Calculated properties

Q: What does PBEsol against the same mixture relaxed again give for ZnAlPS [#160] (compare: mixture)?
A: The PBEsol decomposition energy ΔE_decomp (compound minus competing-phase mixture) is -7 meV atom⁻¹.

Q: What does PBEsol against the same mixture relaxed again give for SrCoGe3 [#107] (compare: mixture)?
A: The PBEsol decomposition energy ΔE_decomp (compound minus competing-phase mixture) is -37 meV atom⁻¹.

Q: What does PBEsol against the same mixture relaxed again give for Mg4Ni [#87] (compare: mixture)?
A: The PBEsol decomposition energy ΔE_decomp (compound minus competing-phase mixture) is 31 meV atom⁻¹.

Task: estimate the PBEsol against the same mixture relaxed again result for Fe7InN2 [#225] (compare: mixture).
Answer: PBEsol decomposition energy ΔE_decomp (compound minus competing-phase mixture) 11 meV atom⁻¹

Task: estimate the PBEsol against the same mixture relaxed again result for KLiSO4 [#33] (compare: mixture).
Answer: PBEsol decomposition energy ΔE_decomp (compound minus competing-phase mixture) -5 meV atom⁻¹

Task: estimate the PBEsol against the same mixture relaxed again result for Y3Se3S [#214] (compare: mixture).
Answer: PBEsol decomposition energy ΔE_decomp (compound minus competing-phase mixture) 27 meV atom⁻¹

Task: estimate the PBEsol against the same mixture relaxed again result for Pb2CrO5 [C2/m] (compare: mixture).
Answer: PBEsol decomposition energy ΔE_decomp (compound minus competing-phase mixture) -315 meV atom⁻¹

Q: What does PBEsol against the same mixture relaxed again give for ScAgSn2 [#123] (compare: mixture)?
A: The PBEsol decomposition energy ΔE_decomp (compound minus competing-phase mixture) is -8 meV atom⁻¹.

Task: estimate the PBEsol against the same mixture relaxed again result for Li2NiGa [#216] (compare: mixture).
Answer: PBEsol decomposition energy ΔE_decomp (compound minus competing-phase mixture) 7 meV atom⁻¹

Task: estimate the PBEsol against the same mixture relaxed again result for Bi2TiO5 [#36] (compare: mixture).
Answer: PBEsol decomposition energy ΔE_decomp (compound minus competing-phase mixture) 18 meV atom⁻¹